DFT results

Calculations on As substituting for Se in MoSSe (P-6m2) (1 in 8) with r2SCAN+rVV10 yield a substitutional energy of 1.68 eV.
With DFT (PBE), we obtain for the (110) surface of SiCO4 (C2221) (4.5 Å film) an electron affinity of 2.17 eV.
Calculations on a sheet of MnBi2Te4 (R-3m) (2 layers) with DFT-LDA yield an electron affinity of 4.25 eV.
With DFT (PBEsol), we obtain for the (010) surface of Co3B (Pnma) (9.8 Å film) an average distance from each atom to its closest neighbor of 1.991 Å, a film thickness measured between the outermost atomic centers of 8.832 Å and a smallest interatomic separation of 1.955 Å.
In the lab, TiSi2 (Fddd) shows a work function of 3.95 eV. With DFT-LDA, we obtain for the (010) surface of C54 TiSi2 (4.1 Å film) a work function φ of 4.41 eV.
Calculations on Fe2SbAsS2 (P-1) with WC (remark: doubtful) yield a hole eff. mass (directional harmonic avg.) of 1.371 m_0.
Calculations on a sheet of ScSb3Se2Te4 (Pm) (1 layer) with rev-vdW-DF2 yield an enthalpy of formation of -0.44 eV per atom.
Calculations on V2Hf2CN3 (C2/m) with DFT (r2SCAN) yield an electronic DOS in a window of about ±0.2 eV centered on the Fermi energy of 0.478 states/eV per atom.
Calculations on AgAu2Pt3 (Amm2) with DFT (PBEsol) yield an enthalpy of formation of 0.01 eV per atom.
With PBE+D3(BJ), we obtain for the (010) surface of SnGeSiN4 (P21/m) (7.8 Å film) an E_vac − E_VBM of 5.52 eV.
With DFT-LDA, we obtain for the neutral point defect In_Al (site 3 of 3) in ordered Sc0.25In0.375Al0.375N (Cm) (32-atom cell) a calculated largest energy gap near the Fermi level of 1.525 eV and a calculated energy gap between occupied and unoccupied states of 1.525 eV.
With DFT (r2SCAN), we obtain for a sheet of GaNiS2BrCl a calculated energy band gap of 0.00 eV.
Calculations on PdPtSi2 (P21/m) with DFT (PBE) (remark: without LO-TO splitting) yield a highest-frequency Γ mode without LO–TO splitting of 379 1/cm.
Calculations on the (11-20) surface of rhombohedral Bi (R-3m) (9.1 Å film) with DFT (PBEsol) yield an average distance from each atom to its closest neighbor of 3.027 Å, a film thickness measured between the outermost atomic centers of 6.563 Å and a smallest interatomic separation of 3.023 Å.
With PBE+D3(BJ), we obtain for the point defect As_S (site 2 of 3) in ordered PtS1.5Te0.5 (P3m1) (1 in 12) an electronic DOS in a window of about ±0.4 eV centered on the Fermi energy of 0.295 states/eV per atom.
With PBE+rVV10L, we obtain for the (110) surface of SnTiTe4 (Imma) (11.4 Å film) an electronic DOS in a window of about ±0.2 eV centered on the Fermi energy of 0.489 states/eV per atom.
Calculations on TaNb (Cmme) with optB88-vdW (remark: doubtful: it includes the strain energy of another functional's geometry) yield an enthalpy of formation of 0.00 eV per atom.
With hybrid DFT (HSE06), we obtain for the (0001) surface of Cu3AgO2 (R-3m) (9.2 Å film) an E_vac − E_VBM of 6.19 eV.
With DFT (PBE), we obtain for the (10-10) surface of Al3Ni2Ti (P-3m1) (4.8 Å film) an electronic DOS in a window of about ±0.2 eV centered on the Fermi energy of 0.893 states/eV per atom.
With DFT (PBE), we obtain for the (010) surface of WIrO4 (Cmmm) (6.7 Å film) (remark: doubtful: it includes the strain energy of another functional's geometry) a surface energy of 0.99 J m-2.
With DFT (r2SCAN), we obtain for the neutral point defect Ge_i in hexagonal GeO2 (27-atom cell, Ge-rich) (remark: doubtful: it includes the strain energy of another functional's geometry) a ΔEf of 3.53 eV.
With DFT (r2SCAN), we obtain for the (010) surface of ordered GeS0.2Te0.8 (Cm) (4.1 Å film) a calculated energy band gap of 0.69 eV.
With DFT-LDA, we obtain for a sheet of ordered W0.5Mo0.5Te2 (Pmma) (1 layer) a hole eff. mass (directional harmonic avg.) of 0.550 m_0.
Calculations on the neutral point defect Vac_Sn in ordered Sn0.2Si0.8C (R3m) (40-atom cell) with DFT (PBE) (remark: doubtful: the moment doesn't fit the electron count, so bands are partly filled on this k-mesh) yield a net spin magnetisation per cell of 1.123 μB and a largest atomic spin magnetic moment of 0.349 μB.